DFT results

GGA-PBEsol predicts that tetragonal CuNi₂Sn (P4/mmm) has a density of states within about 0.4 eV of the Fermi level of 0.514 states/eV per atom and a highest zone-centre vibration of the computed cell of 261.5 cm⁻¹.
GGA-PBEsol predicts that rhombohedral HfTiNi₃W (R3m) has a density of states within about 0.4 eV of the Fermi level of 1.167 states/eV per atom, a shear modulus (Hill average) of 78.49 GPa, a Young's modulus (Hill average) of 208.5 GPa, a highest zone-centre vibration of the computed cell of 343.3 cm⁻¹, an energy of mixing from HfTiNi4 and HfTiW4 in the F-43m structure of 103.8 meV/atom and a Poisson's ratio (Hill average) of 0.328.
rVV10 gives NbW5 (P-1) a density of states within about 0.4 eV of the Fermi level of 0.409 states/eV per atom.
AM05 predicts that orthorhombic ScRhCuSi₂ (F222) has a density of states within about 0.4 eV of the Fermi level of 0.570 states/eV per atom.
HSE predicts that tetragonal Rh₆CuNiAl₄ (I4/mmm) (-2.25% (100) biaxial strain, out-of-plane dimension fixed) has a density of states within about 0.4 eV of the Fermi level of 0.271 states/eV per atom, a spin polarisation near the Fermi level of -7.05 %, a largest spin moment on one atom of 1.350 μB, an energy relative to the unstrained cell of 21.30 meV/atom and a mean in-plane stress, positive in tension of -12.48 GPa.
HSE predicts that tetragonal YHfRu₂ (P4/mmm) has a density of states within about 0.4 eV of the Fermi level of 0.339 states/eV per atom and a highest zone-centre vibration of the computed cell of 222.8 cm⁻¹.
HSE gives tetragonal CrPt₂Pd (P4/mmm) a density of states within about 0.4 eV of the Fermi level of 0.697 states/eV per atom, a spin polarisation near the Fermi level of 47.98 % and a largest spin moment on one atom of 3.551 μB.
rev-vdW-DF2 gives cubic GeP₂ (Pa-3) a density of states within about 0.4 eV of the Fermi level of 0.295 states/eV per atom.
WC gives trigonal Sn₇Ge₄Si (P3m1) (+0.8% isotropic strain within the (0001) plane) a density of states within about 0.4 eV of the Fermi level of 0.120 states/eV per atom.
LDA gives trigonal Hf₂NbTe₆ (P-31m) a density of states within about 0.4 eV of the Fermi level of 0.545 states/eV per atom.
r²SCAN predicts that orthorhombic Bi₄Te₃O₄ (Amm2) has a density of states within about 0.4 eV of the Fermi level of 0.145 states/eV per atom.
optB88-vdW predicts that orthorhombic Hf₂ZrTa₃Ti₆ (Cmmm) has a density of states within about 0.4 eV of the Fermi level of 1.514 states/eV per atom.
r²SCAN predicts that InAl6Sb3As4 (C2/m) (at 2 GPa) has a density of states within about 0.4 eV of the Fermi level of 0.324 states/eV per atom.
LDA predicts that Y2MnZnC (P4/mmm) has a density of states within about 0.4 eV of the Fermi level of 0.912 states/eV per atom and a largest spin moment on one atom of 0.000 μB.
GGA-PBEsol gives monoclinic Y₃GeTeSe (C2) a density of states within about 0.4 eV of the Fermi level of 0.321 states/eV per atom, a highest zone-centre vibration of the computed cell of 219.7 cm⁻¹ and an energy of mixing from Y3GeTe2 and Y3GeSe2 in the Immm structure of 18.28 meV/atom.
GGA-PBEsol predicts that orthorhombic Ca₄Au₄AsP₃ (Fmm2) has a density of states within about 0.4 eV of the Fermi level of 0.258 states/eV per atom, a shear modulus (Hill average) of 33.48 GPa, a Young's modulus (Hill average) of 87.52 GPa, a highest zone-centre vibration of the computed cell of 347.7 cm⁻¹, an energy of mixing from CaAuAs and CaAuP in the P-6m2 structure of 0.284 meV/atom and a Poisson's ratio (Hill average) of 0.307.
mBEEF predicts that triclinic TaWS₄ (P1) has a density of states within about 0.4 eV of the Fermi level of 0.414 states/eV per atom.
BLYP gives monoclinic LaYRh₂ (Pm) a density of states within about 0.4 eV of the Fermi level of 0.483 states/eV per atom.
optB88-vdW gives Ta4Se3S5 (P3m1) (on the lattice of Pd4Se3S5) a density of states within about 0.4 eV of the Fermi level of 0.684 states/eV per atom.
LDA predicts that AlB2-type VB₂ has a density of states within about 0.4 eV of the Fermi level of 0.380 states/eV per atom.
HSE predicts that tetragonal Mn₃PtAs (P-4m2) has a density of states within about 0.4 eV of the Fermi level of 0.253 states/eV per atom and a largest spin moment on one atom of 4.552 μB.
vdW-DF-cx gives SnPbGe4 (Cm) a density of states within about 0.4 eV of the Fermi level of 0.191 states/eV per atom.
GGA-PBEsol predicts that monoclinic BaGd₂O₃ (C2/m) has a density of states within about 0.4 eV of the Fermi level of 0.671 states/eV per atom, a shear modulus (Hill average) of 73.37 GPa, a Young's modulus (Hill average) of 182.2 GPa, a largest spin moment on one atom of 6.726 μB, a Poisson's ratio (Hill average) of 0.241 and a longitudinal speed of sound in a polycrystal of 4.965 km/s.
r2SCAN+D3(BJ)-ATM predicts that HfZr4TiN6 (P4mm) has a density of states within about 0.4 eV of the Fermi level of 0.344 states/eV per atom.